crystal	space group	theory	result
Fr2NaInCl6	Fm-3m	r²SCAN+rVV10	average Bader volume per Fr atom 40.5 Å³; average Bader volume per Na atom 8.9 Å³; average Bader volume per In atom 13.3 Å³; average Bader volume per Cl atom 31.5 Å³
NiUC2	P4/nmm	r²SCAN	reflectance at 450 nm 48 %; reflectance at 550 nm 49 %; reflectance at 633 nm 53 %; reflectance at 650 nm 54 %
C20H14O2S2	C2/c	r²SCAN+rVV10	principal component of the electric field gradient at the oxygen site -15.7 ×10²¹ V/m²; O quadrupolar asymmetry parameter η_Q 0.06; O quadrupolar coupling constant C_Q (absolute value) 9.70 MHz; highest O NQR frequency 2.91 MHz; principal component of the electric field gradient at the sulfur site 16.7 ×10²¹ V/m²; S quadrupolar asymmetry parameter η_Q 0.49
Au6AgCr	P4/mmm	r²SCAN	magnetization 0.38 T; DOS spin polarization at E_F -19 %